Relaxed structures from a DFT study of these cases:
- dicarbonyl(cyclopentadienyl)(ethyl)ruthenium adsorbed on a full inhibitor layer of acetic acid (bound by AcOH → C2H3O2* + ½ H2; 5.6 per nm²) on bare TiN(100)
- the reaction RuCpEt(CO)2 → Ru(C5H5)Et(CO)* + CO* (RuCpEt(CO)2 = dicarbonyl(cyclopentadienyl)(ethyl)ruthenium) at a full inhibitor layer of acetic acid (bound by AcOH → C2H3O2* + ½ H2; 5.6 per nm²) on bare TiN(100)
- the reaction RuCpEt(CO)2 → Ru(C5H5)(CO)2* + Et* (RuCpEt(CO)2 = dicarbonyl(cyclopentadienyl)(ethyl)ruthenium) at a full inhibitor layer of acetic acid (bound by AcOH → C2H3O2* + ½ H2; 5.6 per nm²) on bare TiN(100)
- the reaction [C2H3O2]* + RuCpEt(CO)2 → [C2H3O2]Ru(C5H5)Et(CO)* + CO (RuCpEt(CO)2 = dicarbonyl(cyclopentadienyl)(ethyl)ruthenium) at a full inhibitor layer of acetic acid (bound by AcOH → C2H3O2* + ½ H2; 5.6 per nm²) on bare TiN(100)
- dicarbonyl(cyclopentadienyl)(ethyl)ruthenium adsorbed on a full inhibitor layer of acetic acid (bound by AcOH → C2H3O2* + ½ H2; 5.6 per nm²), less one molecule per cell, on bare TiN(100)
- the reaction RuCpEt(CO)2 → Ru(C5H5)(CO)2* + Et* (RuCpEt(CO)2 = dicarbonyl(cyclopentadienyl)(ethyl)ruthenium) at a full inhibitor layer of acetic acid (bound by AcOH → C2H3O2* + ½ H2; 5.6 per nm²), less one molecule per cell, on bare TiN(100)
- the reaction RuCpEt(CO)2 → Ru(C5H5)Et(CO)* + CO* (RuCpEt(CO)2 = dicarbonyl(cyclopentadienyl)(ethyl)ruthenium) at a full inhibitor layer of acetic acid (bound by AcOH → C2H3O2* + ½ H2; 5.6 per nm²), less one molecule per cell, on bare TiN(100)
- the reaction [C2H3O2]* + RuCpEt(CO)2 → [C2H3O2]Ru(C5H5)Et(CO)* + CO (RuCpEt(CO)2 = dicarbonyl(cyclopentadienyl)(ethyl)ruthenium) at a full inhibitor layer of acetic acid (bound by AcOH → C2H3O2* + ½ H2; 5.6 per nm²), less one molecule per cell, on bare TiN(100)

They can include metastable forms and reference structures, such as a clean host or a free molecule. Learned potentials proposed many of the starting structures, and made any amorphous part.

A slab (C29H40N80O22RuTi80), relaxed in r2SCAN+rVV10 with the first 80 atoms held:
252
Lattice="13.3585 0 0 0 13.3585 0 0 0 30" pbc="T T F"
N 0 0 6
N 6.679 0 6
Ti 4.676 0.668 6
Ti 11.355 0.668 6
N 2.672 1.336 6
N 9.351 1.336 6
Ti 0.668 2.004 6
Ti 7.347 2.004 6
N 5.343 2.672 6
N 12.023 2.672 6
Ti 3.34 3.34 6
Ti 10.019 3.34 6
N 1.336 4.008 6
N 8.015 4.008 6
Ti 6.011 4.676 6
Ti 12.691 4.676 6
N 4.008 5.343 6
N 10.687 5.343 6
Ti 2.004 6.011 6
Ti 8.683 6.011 6
N 0 6.679 6
N 6.679 6.679 6
Ti 4.676 7.347 6
Ti 11.355 7.347 6
N 2.672 8.015 6
N 9.351 8.015 6
Ti 0.668 8.683 6
Ti 7.347 8.683 6
N 5.343 9.351 6
N 12.023 9.351 6
Ti 3.34 10.019 6
Ti 10.019 10.019 6
N 1.336 10.687 6
N 8.015 10.687 6
Ti 6.011 11.355 6
Ti 12.691 11.355 6
N 4.008 12.023 6
N 10.687 12.023 6
Ti 2.004 12.691 6
Ti 8.683 12.691 6
Ti 0 0 8.112
Ti 6.679 0 8.112
N 4.676 0.668 8.112
N 11.355 0.668 8.112
Ti 2.672 1.336 8.112
Ti 9.351 1.336 8.112
N 0.668 2.004 8.112
N 7.347 2.004 8.112
Ti 5.343 2.672 8.112
Ti 12.023 2.672 8.112
N 3.34 3.34 8.112
N 10.019 3.34 8.112
Ti 1.336 4.008 8.112
Ti 8.015 4.008 8.112
N 6.011 4.676 8.112
N 12.691 4.676 8.112
Ti 4.008 5.343 8.112
Ti 10.687 5.343 8.112
N 2.004 6.011 8.112
N 8.683 6.011 8.112
Ti 0 6.679 8.112
Ti 6.679 6.679 8.112
N 4.676 7.347 8.112
N 11.355 7.347 8.112
Ti 2.672 8.015 8.112
Ti 9.351 8.015 8.112
N 0.668 8.683 8.112
N 7.347 8.683 8.112
Ti 5.343 9.351 8.112
Ti 12.023 9.351 8.112
N 3.34 10.019 8.112
N 10.019 10.019 8.112
Ti 1.336 10.687 8.112
Ti 8.015 10.687 8.112
N 6.011 11.355 8.112
N 12.691 11.355 8.112
Ti 4.008 12.023 8.112
Ti 10.687 12.023 8.112
N 2.004 12.691 8.112
N 8.683 12.691 8.112
Ti 4.678 0.673 10.225
Ti 11.353 0.661 10.229
Ti 0.662 2.007 10.224
Ti 7.358 1.993 10.224
N 5.348 2.671 10.249
Ti 3.34 3.346 10.222
Ti 10.022 3.339 10.228
Ti 6.011 4.675 10.208
Ti 12.691 4.677 10.24
Ti 1.999 6.012 10.228
Ti 8.682 6.005 10.223
N 6.674 6.679 10.25
Ti 11.362 7.343 10.225
Ti 4.664 7.357 10.222
Ti 0.669 8.688 10.227
Ti 7.345 8.678 10.224
Ti 3.339 10.025 10.235
Ti 10.011 10.011 10.222
Ti 6.012 11.356 10.219
Ti 12.691 11.355 10.218
Ti 2.011 12.699 10.221
Ti 8.683 12.686 10.238
N 0.002 0.001 10.254
N 2.672 1.344 10.254
N 9.356 1.331 10.263
N 12.021 2.671 10.256
N 1.334 4.008 10.26
N 8.016 4.002 10.252
N 4.006 5.349 10.251
N 10.688 5.343 10.26
N 0.002 6.68 10.262
N 2.667 8.02 10.259
N 9.351 8.007 10.255
N 5.342 9.353 10.255
N 12.021 9.351 10.252
N 1.339 10.693 10.257
N 8.013 10.684 10.256
N 4.009 12.026 10.255
N 10.683 12.017 10.258
N 6.682 13.356 10.258
N 6.011 4.676 12.238
N 6.012 11.355 12.248
N 12.691 11.355 12.248
N 11.367 0.633 12.3
N 4.669 0.705 12.289
N 0.646 1.992 12.293
N 7.365 1.974 12.291
N 3.37 3.358 12.293
N 10.005 3.36 12.291
N 2.017 5.991 12.293
N 8.651 5.992 12.292
N 4.658 7.377 12.287
N 11.377 7.357 12.294
N 7.354 8.646 12.287
N 0.656 8.718 12.295
N 9.988 9.992 12.284
N 2.033 12.716 12.286
Ti 9.365 1.318 12.381
Ti 2.678 1.359 12.364
Ti 5.353 2.68 12.351
Ti 12.019 2.672 12.364
Ti 1.337 4.003 12.376
Ti 8.01 4.001 12.354
N 12.692 4.677 12.369
Ti 4.011 5.349 12.354
Ti 10.687 5.349 12.373
Ti 0.008 6.679 12.381
Ti 6.667 6.67 12.354
Ti 2.661 8.034 12.376
Ti 9.343 7.991 12.365
Ti 5.338 9.356 12.363
Ti 12.025 9.355 12.357
N 3.34 10.032 12.367
Ti 1.342 10.707 12.371
Ti 8.009 10.669 12.366
Ti 4.013 12.039 12.367
Ti 10.682 12.004 12.372
N 8.683 12.679 12.373
Ti 0 13.353 12.362
Ti 6.685 13.353 12.371
O 9.699 1.519 14.407
O 2.55 1.684 14.394
O 11.711 2.526 14.367
O 5.681 2.817 14.38
O 1.534 3.69 14.386
O 7.697 3.817 14.381
O 4.313 5.543 14.375
O 10.468 5.649 14.389
O 6.325 6.547 14.385
O 0.324 6.867 14.386
O 9.457 7.658 14.394
O 2.336 7.869 14.392
O 5.68 9.483 14.382
O 11.821 9.634 14.366
O 7.709 10.453 14.386
O 1.192 11.05 14.387
O 10.799 11.636 14.391
O 4.302 12.262 14.381
O 0.178 13.055 14.378
O 6.329 13.234 14.397
C 5.269 6.139 14.949
C 11.214 10.579 14.948
C 10.695 2.071 14.96
C 2.074 2.707 14.967
C 6.722 3.25 14.951
C 9.905 6.62 14.965
C 1.327 7.37 14.969
C 6.717 9.916 14.958
C 0.721 12.072 14.96
C 5.272 12.828 14.962
C 6.826 3.035 16.435
C 5.111 6.419 16.416
C 10.924 10.412 16.408
C 5.136 13.062 16.439
C 10.671 2.191 16.455
C 2.195 2.785 16.461
C 9.718 6.533 16.454
C 1.331 7.339 16.469
H 4.552 7.356 16.493
C 6.794 9.777 16.452
H 9.9 10.032 16.471
C 0.839 12.142 16.456
H 4.608 0.654 16.56
H 7.276 2.048 16.577
H 8.646 6.439 16.647
H 3.123 3.32 16.683
H 7.484 8.958 16.673
H 1.803 12.607 16.681
H 9.726 2.643 16.759
H 11.508 2.792 16.801
H 1.741 6.373 16.777
H 10.72 1.191 16.892
H 2.25 1.792 16.903
H 5.842 3.028 16.9
H 1.366 3.351 16.882
H 7.471 3.786 16.891
H 4.528 5.637 16.9
H 10.242 5.673 16.862
H 6.077 6.548 16.9
H 0.315 7.412 16.853
H 10.063 7.453 16.927
H 1.96 8.132 16.868
H 5.819 9.549 16.875
H 11.6 9.693 16.867
H 7.199 10.69 16.886
H 0.828 11.146 16.895
H 10.963 11.368 16.928
H 4.536 12.277 16.896
H 0.048 12.764 16.873
H 6.11 13.141 16.919
H 8.975 12.957 17.053
C 8.813 12.921 18.121
H 8.878 10.742 18.594
H 8.62 1.719 18.696
C 8.749 11.759 18.932
C 8.589 0.68 18.992
C 12.855 1.598 19.083
O 12.007 0.859 19.251
O 12.202 10.451 19.715
C 11.564 11.418 19.734
Ru 10.442 12.865 19.751
C 8.349 0.217 20.3
C 8.483 12.149 20.292
H 8.317 11.483 21.122
H 8.162 0.83 21.167
C 11.146 13.326 21.717
H 12.24 13.29 21.699
H 10.864 1.014 21.877
H 10.863 11.405 22.686
C 10.624 12.458 22.846
H 9.539 12.534 22.953
H 11.06 12.75 23.809

A slab (C29H40N80O22RuTi80), relaxed in r2SCAN+rVV10 with the first 80 atoms held:
252
Lattice="13.3585 0 0 0 13.3585 0 0 0 30" pbc="T T F"
N 0 0 6
N 6.679 0 6
Ti 4.676 0.668 6
Ti 11.355 0.668 6
N 2.672 1.336 6
N 9.351 1.336 6
Ti 0.668 2.004 6
Ti 7.347 2.004 6
N 5.343 2.672 6
N 12.023 2.672 6
Ti 3.34 3.34 6
Ti 10.019 3.34 6
N 1.336 4.008 6
N 8.015 4.008 6
Ti 6.011 4.676 6
Ti 12.691 4.676 6
N 4.008 5.343 6
N 10.687 5.343 6
Ti 2.004 6.011 6
Ti 8.683 6.011 6
N 0 6.679 6
N 6.679 6.679 6
Ti 4.676 7.347 6
Ti 11.355 7.347 6
N 2.672 8.015 6
N 9.351 8.015 6
Ti 0.668 8.683 6
Ti 7.347 8.683 6
N 5.343 9.351 6
N 12.023 9.351 6
Ti 3.34 10.019 6
Ti 10.019 10.019 6
N 1.336 10.687 6
N 8.015 10.687 6
Ti 6.011 11.355 6
Ti 12.691 11.355 6
N 4.008 12.023 6
N 10.687 12.023 6
Ti 2.004 12.691 6
Ti 8.683 12.691 6
Ti 0 0 8.112
Ti 6.679 0 8.112
N 4.676 0.668 8.112
N 11.355 0.668 8.112
Ti 2.672 1.336 8.112
Ti 9.351 1.336 8.112
N 0.668 2.004 8.112
N 7.347 2.004 8.112
Ti 5.343 2.672 8.112
Ti 12.023 2.672 8.112
N 3.34 3.34 8.112
N 10.019 3.34 8.112
Ti 1.336 4.008 8.112
Ti 8.015 4.008 8.112
N 6.011 4.676 8.112
N 12.691 4.676 8.112
Ti 4.008 5.343 8.112
Ti 10.687 5.343 8.112
N 2.004 6.011 8.112
N 8.683 6.011 8.112
Ti 0 6.679 8.112
Ti 6.679 6.679 8.112
N 4.676 7.347 8.112
N 11.355 7.347 8.112
Ti 2.672 8.015 8.112
Ti 9.351 8.015 8.112
N 0.668 8.683 8.112
N 7.347 8.683 8.112
Ti 5.343 9.351 8.112
Ti 12.023 9.351 8.112
N 3.34 10.019 8.112
N 10.019 10.019 8.112
Ti 1.336 10.687 8.112
Ti 8.015 10.687 8.112
N 6.011 11.355 8.112
N 12.691 11.355 8.112
Ti 4.008 12.023 8.112
Ti 10.687 12.023 8.112
N 2.004 12.691 8.112
N 8.683 12.691 8.112
Ti 4.678 0.673 10.224
Ti 11.353 0.662 10.228
Ti 0.661 2.008 10.225
Ti 7.358 1.993 10.224
Ti 3.34 3.346 10.223
Ti 10.023 3.339 10.229
Ti 6.011 4.676 10.208
Ti 12.691 4.676 10.242
Ti 2 6.011 10.229
Ti 8.683 6.005 10.223
N 6.675 6.68 10.25
Ti 11.362 7.343 10.226
Ti 4.665 7.357 10.222
Ti 0.669 8.688 10.228
Ti 7.346 8.678 10.224
Ti 3.34 10.024 10.233
Ti 10.011 10.01 10.222
Ti 6.012 11.355 10.218
Ti 12.69 11.355 10.218
Ti 2.01 12.699 10.22
Ti 8.682 12.686 10.236
N 0.002 0.001 10.254
N 2.671 1.344 10.254
N 9.356 1.331 10.262
N 5.348 2.672 10.25
N 12.021 2.672 10.261
N 1.334 4.008 10.261
N 8.016 4.002 10.251
N 4.006 5.349 10.251
N 10.689 5.343 10.261
N 0.002 6.679 10.263
N 2.667 8.02 10.26
N 9.351 8.007 10.255
N 5.342 9.353 10.256
N 12.021 9.35 10.253
N 1.339 10.692 10.256
N 8.014 10.684 10.256
N 4.009 12.026 10.253
N 10.683 12.017 10.257
N 6.681 13.357 10.258
N 6.011 4.676 12.237
N 6.011 11.355 12.247
N 12.69 11.355 12.246
N 11.367 0.632 12.295
N 4.668 0.705 12.287
N 0.646 1.992 12.292
N 7.365 1.973 12.291
N 3.371 3.358 12.294
N 10.006 3.36 12.294
N 2.017 5.991 12.294
N 8.652 5.993 12.293
N 4.659 7.377 12.288
N 11.378 7.359 12.295
N 7.354 8.646 12.287
N 0.656 8.718 12.297
N 9.989 9.994 12.285
N 2.033 12.716 12.282
Ti 9.36 1.318 12.382
Ti 2.68 1.358 12.366
Ti 5.354 2.682 12.354
Ti 12.015 2.673 12.378
Ti 1.336 4.001 12.377
Ti 8.013 4.005 12.353
N 12.691 4.676 12.374
Ti 4.011 5.35 12.355
Ti 10.688 5.349 12.378
Ti 0.009 6.68 12.382
Ti 6.666 6.672 12.354
Ti 2.663 8.035 12.378
Ti 9.343 7.991 12.365
Ti 5.339 9.358 12.367
Ti 12.023 9.357 12.359
N 3.341 10.03 12.364
Ti 1.341 10.704 12.37
Ti 8.01 10.672 12.367
Ti 4.01 12.037 12.361
Ti 10.681 12.004 12.369
N 8.681 12.679 12.37
Ti 0.001 13.352 12.362
Ti 6.681 13.352 12.372
O 9.703 1.468 14.398
O 2.552 1.678 14.389
O 11.713 2.473 14.377
O 5.7 2.804 14.384
O 1.536 3.684 14.39
O 7.713 3.807 14.373
O 4.321 5.53 14.374
O 10.479 5.66 14.388
O 6.335 6.531 14.384
O 0.329 6.864 14.388
O 9.46 7.665 14.394
O 2.341 7.864 14.39
O 5.696 9.476 14.384
O 11.827 9.649 14.371
O 7.724 10.446 14.386
O 1.211 11.055 14.378
O 10.815 11.655 14.388
O 4.293 12.244 14.37
O 0.198 13.059 14.375
O 6.321 13.214 14.397
C 6.767 3.191 14.941
C 10.737 1.927 14.967
C 2.072 2.698 14.968
C 5.297 6.087 14.953
C 9.923 6.635 14.967
C 1.337 7.358 14.969
C 6.752 9.87 14.955
C 11.249 10.611 14.953
C 0.78 12.095 14.954
C 5.273 12.782 14.96
H 7.397 1.836 16.386
C 6.956 2.838 16.388
C 5.193 6.261 16.442
C 6.886 9.6 16.425
C 11.021 10.489 16.43
C 1.009 12.205 16.43
C 5.163 12.934 16.449
C 10.839 1.772 16.452
C 2.187 2.751 16.464
C 9.757 6.541 16.457
C 1.362 7.308 16.469
H 7.48 8.685 16.518
H 4.652 0.524 16.64
H 8.765 6.117 16.643
H 4.656 7.198 16.618
H 9.988 10.147 16.553
H 2.035 12.56 16.563
H 11.275 0.789 16.655
H 3.213 3.045 16.703
H 1.883 6.391 16.759
H 2.007 1.767 16.895
H 9.859 1.795 16.923
H 11.496 2.53 16.876
H 6.002 2.794 16.912
H 1.501 3.487 16.877
H 7.649 3.523 16.874
H 4.616 5.452 16.885
H 10.504 5.876 16.886
H 6.179 6.338 16.898
H 0.35 7.27 16.867
H 9.8 7.528 16.915
H 1.913 8.158 16.867
H 5.914 9.438 16.886
H 11.694 9.758 16.875
H 7.423 10.408 16.921
H 0.928 11.232 16.91
H 11.119 11.457 16.92
H 4.562 12.13 16.869
H 0.327 12.919 16.886
H 6.146 12.968 16.913
H 8.917 12.701 17.177
C 8.649 12.626 18.222
H 7.463 1.136 18.593
H 9.679 3.434 18.795
H 9.493 10.634 18.833
C 7.838 0.194 18.961
C 8.913 11.507 19.091
C 7.886 8.153 19.403
O 12.638 12.209 19.356
O 6.786 7.933 19.497
C 11.611 12.704 19.568
H 11.611 2.127 19.793
C 9.676 3.096 19.835
Ru 9.907 13.344 19.828
C 10.565 1.883 19.975
H 8.642 2.89 20.115
C 7.687 13.052 20.267
H 10.027 3.941 20.44
C 8.352 11.78 20.358
H 7.177 0.191 21.079
H 10.53 1.457 21.057
H 8.396 11.145 21.228

A slab (C29H40N80O22RuTi80), relaxed in r2SCAN+rVV10 with the first 80 atoms held:
252
Lattice="13.3585 0 0 0 13.3585 0 0 0 30" pbc="T T F"
N 0 0 6
N 6.679 0 6
Ti 4.676 0.668 6
Ti 11.355 0.668 6
N 2.672 1.336 6
N 9.351 1.336 6
Ti 0.668 2.004 6
Ti 7.347 2.004 6
N 5.343 2.672 6
N 12.023 2.672 6
Ti 3.34 3.34 6
Ti 10.019 3.34 6
N 1.336 4.008 6
N 8.015 4.008 6
Ti 6.011 4.676 6
Ti 12.691 4.676 6
N 4.008 5.343 6
N 10.687 5.343 6
Ti 2.004 6.011 6
Ti 8.683 6.011 6
N 0 6.679 6
N 6.679 6.679 6
Ti 4.676 7.347 6
Ti 11.355 7.347 6
N 2.672 8.015 6
N 9.351 8.015 6
Ti 0.668 8.683 6
Ti 7.347 8.683 6
N 5.343 9.351 6
N 12.023 9.351 6
Ti 3.34 10.019 6
Ti 10.019 10.019 6
N 1.336 10.687 6
N 8.015 10.687 6
Ti 6.011 11.355 6
Ti 12.691 11.355 6
N 4.008 12.023 6
N 10.687 12.023 6
Ti 2.004 12.691 6
Ti 8.683 12.691 6
Ti 0 0 8.112
Ti 6.679 0 8.112
N 4.676 0.668 8.112
N 11.355 0.668 8.112
Ti 2.672 1.336 8.112
Ti 9.351 1.336 8.112
N 0.668 2.004 8.112
N 7.347 2.004 8.112
Ti 5.343 2.672 8.112
Ti 12.023 2.672 8.112
N 3.34 3.34 8.112
N 10.019 3.34 8.112
Ti 1.336 4.008 8.112
Ti 8.015 4.008 8.112
N 6.011 4.676 8.112
N 12.691 4.676 8.112
Ti 4.008 5.343 8.112
Ti 10.687 5.343 8.112
N 2.004 6.011 8.112
N 8.683 6.011 8.112
Ti 0 6.679 8.112
Ti 6.679 6.679 8.112
N 4.676 7.347 8.112
N 11.355 7.347 8.112
Ti 2.672 8.015 8.112
Ti 9.351 8.015 8.112
N 0.668 8.683 8.112
N 7.347 8.683 8.112
Ti 5.343 9.351 8.112
Ti 12.023 9.351 8.112
N 3.34 10.019 8.112
N 10.019 10.019 8.112
Ti 1.336 10.687 8.112
Ti 8.015 10.687 8.112
N 6.011 11.355 8.112
N 12.691 11.355 8.112
Ti 4.008 12.023 8.112
Ti 10.687 12.023 8.112
N 2.004 12.691 8.112
N 8.683 12.691 8.112
N 0.001 0.001 10.248
Ti 4.674 0.674 10.223
Ti 11.341 0.665 10.236
Ti 0.664 2.019 10.233
Ti 7.36 1.992 10.22
N 5.348 2.671 10.248
Ti 3.338 3.343 10.222
Ti 10.023 3.34 10.228
Ti 6.01 4.675 10.206
Ti 12.689 4.674 10.241
Ti 1.999 6.008 10.227
Ti 8.683 6.005 10.22
N 6.676 6.68 10.249
Ti 11.363 7.347 10.226
Ti 4.666 7.359 10.22
Ti 0.672 8.687 10.228
Ti 7.348 8.679 10.222
Ti 3.343 10.025 10.234
Ti 10.014 10.011 10.222
N 1.34 10.693 10.237
Ti 12.685 11.344 10.221
Ti 6.007 11.357 10.22
Ti 2.022 12.698 10.232
Ti 8.686 12.683 10.236
N 2.669 1.343 10.258
N 9.353 1.331 10.262
N 12.02 2.67 10.264
N 1.334 4.01 10.262
N 8.015 4.002 10.251
N 4.006 5.349 10.252
N 10.689 5.344 10.261
N 0.002 6.678 10.261
N 2.668 8.019 10.258
N 9.353 8.007 10.255
N 12.023 9.348 10.252
N 5.344 9.354 10.255
N 8.013 10.684 10.255
N 4.011 12.027 10.258
N 10.685 12.017 10.259
N 6.681 13.356 10.258
N 6.01 4.678 12.23
N 6.012 11.354 12.248
N 11.369 0.63 12.324
N 4.668 0.704 12.283
N 0.643 1.991 12.325
N 7.361 1.974 12.28
N 3.373 3.361 12.28
N 10 3.364 12.281
N 2.019 5.994 12.287
N 8.651 5.993 12.288
N 4.66 7.378 12.282
N 11.379 7.357 12.295
N 7.356 8.646 12.281
N 0.66 8.71 12.294
N 9.994 9.991 12.283
Ti 1.353 10.708 12.312
N 12.704 11.364 12.28
N 2.013 12.718 12.342
Ti 0.005 13.344 12.252
Ti 9.361 1.307 12.384
Ti 2.667 1.356 12.376
Ti 5.353 2.675 12.356
Ti 12.012 2.667 12.381
Ti 1.33 4.001 12.381
Ti 8.008 4.001 12.36
N 12.691 4.676 12.369
Ti 4.015 5.351 12.355
Ti 10.688 5.354 12.379
Ti 0.009 6.684 12.382
Ti 6.672 6.674 12.353
Ti 2.66 8.029 12.375
Ti 9.349 7.996 12.366
Ti 5.335 9.359 12.369
Ti 12.036 9.361 12.358
N 3.35 10.027 12.354
Ti 8.008 10.672 12.365
Ti 4.011 12.044 12.376
Ti 10.687 11.999 12.374
N 8.682 12.679 12.371
Ti 6.685 13.353 12.377
O 9.626 1.582 14.39
O 2.646 1.746 14.408
O 11.622 2.608 14.387
O 5.668 2.835 14.354
O 1.629 3.749 14.388
O 7.672 3.846 14.36
O 4.324 5.558 14.378
O 10.464 5.662 14.387
O 6.334 6.56 14.373
O 0.334 6.843 14.384
O 9.456 7.67 14.39
O 2.346 7.845 14.396
O 5.688 9.483 14.383
O 11.833 9.632 14.381
O 7.718 10.445 14.376
O 1.382 10.819 14.406
O 10.749 11.6 14.404
O 4.306 12.262 14.391
O 6.331 13.231 14.376
C 10.526 2.283 14.942
C 6.676 3.323 14.95
C 5.277 6.166 14.948
O 0.188 12.593 14.948
C 2.31 2.841 14.951
C 9.907 6.637 14.971
C 1.353 7.312 14.97
C 6.741 9.888 14.955
C 11.144 10.529 14.952
C 5.286 12.826 14.965
C 0.936 11.543 15.282
H 11.832 0.156 15.485
H 0.155 1.906 15.743
C 12.765 13.274 15.99
H 9.65 3.698 16.176
C 10.256 2.798 16.314
C 2.769 3.125 16.348
H 3.555 3.878 16.256
H 9.739 9.82 16.307
C 6.701 3.257 16.436
C 5.125 6.487 16.404
C 6.86 9.668 16.432
C 10.732 10.272 16.369
C 5.188 13.06 16.439
C 0.121 1.132 16.508
C 9.732 6.538 16.456
C 1.387 7.186 16.464
H 4.675 7.483 16.451
H 4.61 0.618 16.584
H 8.802 5.993 16.645
H 7.321 8.685 16.573
H 7.212 2.334 16.741
H 1.704 6.166 16.698
H 2.099 10.587 16.732
C 1.22 11.227 16.715
H 1.132 0.896 16.837
H 3.174 2.247 16.842
H 11.171 3.086 16.826
H 11.401 9.56 16.85
H 12.543 12.551 16.773
H 9.66 2.1 16.9
H 5.697 3.214 16.85
H 1.958 3.558 16.932
H 7.268 4.082 16.864
H 4.458 5.787 16.902
H 10.542 5.967 16.905
H 6.091 6.523 16.903
H 0.389 7.324 16.877
H 9.649 7.522 16.91
H 2.098 7.882 16.903
H 5.881 9.655 16.908
H 7.506 10.418 16.883
H 10.63 11.19 16.944
H 4.652 12.247 16.927
H 8.66 12.86 16.858
H 6.167 13.219 16.887
H 0.38 10.671 17.14
H 1.383 12.115 17.322
H 12.928 1.529 17.363
C 8.82 12.829 17.927
H 10.764 0.544 18.19
C 9.948 13.349 18.63
H 7.042 11.713 18.717
C 7.987 12.199 18.907
O 8.795 3.965 19.133
O 5.165 1.793 19.172
C 6.293 1.52 19.289
C 8.513 2.843 19.27
Ru 8.073 1.052 19.356
C 9.813 13.039 20.016
C 8.604 12.321 20.186
H 10.506 13.312 20.797
H 8.211 11.947 21.118
